Task: estimate the r2SCAN on HSE06 geometries result for a complex of an O interstitial and Al-site Si in α-alumina [No. 167] (charge 0, spin 1/2, about C1 symmetry, nucleus: O with 4 Al at 1.86 to 1.98 Å, 4.04 Å from the atom with the most spin) (remark: this charge is never the stable one).
Answer: quadrupolar coupling constant χ of oxygen-17 2.02 MHz and integrated spin magnetization in the atom's Voronoi volume 0.032 electrons

Task: estimate the optB88-vdW on rev-vdW-DF2 geometries result for an ordered monolayer of the carboxylic acid C13H10O2 (R-COOH → RCOO* + H*, R = biphenyl-4-yl, H* on a surface anion) on uncoated AlN(10-10) substrate (surface density 3.24 molecules per nm², 1 in each cell) (remark: this kind of calculation missed its lab check; such changes were mostly too negative).
Answer: work function change upon coating (vacuum level shift, no band bending) -1.83 eV

Task: estimate the r2SCAN result for N-site H in β-silicon nitride (H on N(2c, C3 axis), -2 charge state, off-site relaxation to a vacancy–interstitial complex).
Answer: d(H–N) for the 2nd closest N neighboring H or its starting site 2.18 Å, longitudinal force constant between H and the 2nd nearest of the N atoms neighboring it or its starting site 3.3 eV/Å², H–N distance for the 3rd nearest N atom among the neighbors of H and of its initial site 2.39 Å, H–N stretching force constant for the 3rd nearest N among the neighbors of H and of its initial site 1.5 eV/Å², H–Si distance for the 3rd nearest Si atom among the neighbors of H and of its initial site 2.46 Å and H–Si stretching force constant for the 3rd nearest Si among the neighbors of H and of its initial site 1.8 eV/Å²

Task: estimate the PBEsol ΔSCF on r2SCAN+rVV10 geometries result for a C atom (in C14H17Ru; bonded to H and 2 C, and to 2 Ta of the surface) of reacted Ru(EtCp)2 (split into C14H17Ru (on Ta) and H (on Ta)) on Ta(110) (clean surface) (adsorption density 0.81 nm⁻²) (remark: its lab check passed, but had no case like this; other products may be lower).
Answer: C 1s BE (vs. E$_F$, one-point calibration to experiment) 284.49 eV

Q: What does rev-vdW-DF2 give for the step CHOH* → CH* + OH* on the (131) surface of C54-TiSi$_2$ (a < b < c) with Si/Ti termination (remark: this method missed its lab check)?
A: The transition-state energy relative to the adsorbed reactant is 0.20 eV.

Task: estimate the r2SCAN-D4/SMD//B3LYP-D4 result for the aqueous oxidation of the In-P bond of In(OH)2(H2O)-PH2 (a cluster model of InP) by H2O2 (3 further explicit waters, etchant at 1 mol/L, multistep oxidation) (remark: this method missed its lab check; includes the metal's uptake of water; the metal may hold too few waters).
Answer: free energy of TS4 (2 hydrogen transfers) relative to the isolated reactants at 25 °C -316.0 kJ mol⁻¹, Gibbs energy of the fourth intermediate relative to the separated reactants (with the bond whole and a new group other than water on the metal after the oxidant has split, 25 °C) -309.0 kJ/mol and relative free energy ΔG of the In–P bond-breaking transition state TS5 at 25 °C (separated reactants taken as zero) -297.3 kJ mol⁻¹

Task: estimate the HSE06 result for Mg on Hf's site next to Si on Hf's site in HfZrO4 [Pc] (polar orthorhombic phase, Hf and Zr in alternate (001) planes, charge -1, spin 1/2, about C1 symmetry, nucleus: Mg with 6 O at 2.02 to 2.42 Å, part of the defect, 5.24 Å from the atom with the most spin) (remark: this charge is never the stable one).
Answer: ²⁵Mg nuclear quadrupole coupling constant 5.13 MHz, η$_Q$ 0.77 and integrated spin magnetization in the atom's Voronoi volume 0.000 electrons

Q: What does r2SCAN-D4/SMD//B3LYP-D4 give for the aqueous cleavage of the Si-N bond of SiF3-NHSiH3 (a cluster model of silicon nitride) by water (4 further explicit waters, in pure water, associative path) (remark: this method missed its lab check; rough, as its top isn't a saddle; ωB97M-V's Si-N barriers are far below those from measured etch rates)?
A: The activation free energy at 25 °C (largest rise from the reactants or any earlier minimum) is 20.7 kJ mol⁻¹ and the log10 of the Eyring rate constant per bond (s⁻¹) in pure water at 25 °C is 9.2.

Task: estimate the RPBE result for ZrB2 [P6/mmm] (AlB2-type structure, in tension along [2-1-10], other stresses relaxed).
Answer: true axial stress σ$_t$ under 1% tensile strain 4.99 GPa, true axial stress σ$_t$ under 2.5% tensile strain 11.9 GPa, true axial stress σ$_t$ under 5% tensile strain 22.2 GPa, true axial stress σ$_t$ under 7.5% tensile strain 30.9 GPa and true axial stress σ$_t$ under 10% tensile strain 38.1 GPa

Task: estimate the r2SCAN+rVV10 result for an N atom (bonded to 2 C and Zr; one of 2 alike) of intact adsorbed Zr(NMe2)4 on bare Ge(100) p(2×2) surface with tilted dimers (adsorption density 0.78 nm⁻²).
Answer: nitrogen–carbon bond length 1.45 Å, nitrogen–zirconium bond length 2.05 Å and vertical offset Δz from the highest non-H atom of the pre-adsorption surface 3.4 Å

Q: What does rev-vdW-DF2 give for the band of the C-C stretch of CH3 bonded to C (mixed with the N-C stretch of CH2 bonded to C and N; rock of CH3 bonded to C; the lower in wavenumber of 2 such; one mode per cell) at the reacting site before the step O-H* + O-Hf(NEtMe)3* → (O)2Hf(NEtMe)2* + HNEtMe (earlier: Hf(NEtMe)4 binds at O-H and loses NEtMe as HNEtMe) on amorphous SiO$_2$ with 4.1 OH/nm² (cell area 1.5 nm²) (remark: such values missed their lab check in r2SCAN+rVV10; one small patch, and a learned potential made the glass)?
A: The harmonic vibrational wavenumber ν̃ is 870 cm^-1.

Q: What does RPBE on rescaled r2SCAN geometries give for a freestanding 1.19 nm (10-10) film of rhenium [No. 194] (slab of 10 atomic layers cleaved to leave Re 0.80 Å above the underlying plane on each face)?
A: The g(E$_F$), electronic density of states per atom at the Fermi level is 0.857 states/(eV atom).